Simulation summary

| crystal | space group | system | functional | remark | F adsorption energy (r2SCAN) [eV] |
|---|---|---|---|---|---|
| Ni8YLi3 | No. 160 | (0001)-oriented surface | r²SCAN | - | -1.972 |
| Hf3C2Sb | No. 194 | (0001)-oriented surface | r²SCAN | - | -3.259 |
| Fe3B4 | No. 71 | (112)-oriented surface | r²SCAN | - | -0.968 |
| Ru2NbAl | Fm-3m | (110) surface | r²SCAN | - | -1.614 |
| Co4YSm | No. 216 | (110)-oriented surface, slab: large | r²SCAN | - | -3.014 |
| Sn4Zr5 | No. 193 | (10-10)-oriented surface | r²SCAN | - | -2.864 |
| Zr8Pd3Ag | P4/mmm | (100) surface, slab: large | r²SCAN | - | -3.03 |
| W13Ta3 | No. 38 | - | r²SCAN | - | -1.837 |
| Sn4Cu8Ca3 | No. 186 | - | r²SCAN | - | -2.675 |
| BiHf2 | No. 139 | (001)-oriented surface, slab: large | r²SCAN | - | -2.114 |
| Zr2Ti3Ge4 | P21/c | (100) surface | r²SCAN | - | -2.373 |
| Heusler Co2MnGa | Fm-3m | (110) surface | r²SCAN | - | -1.182 |
| delta′-dititanium nitride | No. 141 | - | r²SCAN | −2.32 eV on another face | -2.729 |
| Hf6PtSn2 | P-62m | - | r²SCAN | −2.83 eV on another face | -3.138 |
| TiTa2W8 | C2/m | - | r²SCAN | - | -1.916 |
| WSi | No. 129 | (001)-oriented surface | r²SCAN | - | -1.809 |
| Hf5Sn2C3 | R-3m | (0001) surface | r²SCAN | - | -3.256 |
| In6Ni4Ho | No. 121 | (001)-oriented surface, slab: large | r²SCAN | - | -1.945 |
| HoZrCo4 | F-43m | (100) surface | r²SCAN | - | -2.612 |
| MoTa2 | No. 139 | - | r²SCAN | - | -1.925 |
| Sn2GaNb5 | No. 140 | - | r²SCAN | −2.05 eV and −2.34 eV on other faces | -2.459 |
| TaHfC2 | No. 166 | (10-14)-oriented surface | r²SCAN | - | -1.466 |
| SnCo3B | No. 221 | (100)-oriented surface | r²SCAN | - | -0.647 |
| MoHfSi | No. 62 | (210)-oriented surface | r²SCAN | - | -1.801 |
| TiPt2Si | No. 194 | slab: large | r²SCAN | −2.06 eV and −2.00 eV on other faces | -2.784 |
| Ga4Ti2Zr | No. 139 | (110)-oriented surface, slab: large | r²SCAN | - | -2.095 |
| ZrTiC | C2/m | (100) surface | r²SCAN | - | -3.262 |
| Ti3AlC | Pm-3m | (100) surface | r²SCAN | - | -2.466 |
| Zr4CoAg | P4/mmm | (001) surface | r²SCAN | - | -2.092 |
| Nb2LiO5 | No. 63 | - | r²SCAN | −2.48 eV on another face | -2.899 |
| HfMnSi | Pnma | (101) surface, slab: large | r²SCAN | - | -2.617 |
| Nb7Ti | No. 229 | (110)-oriented surface, slab: large | r²SCAN | - | -2.409 |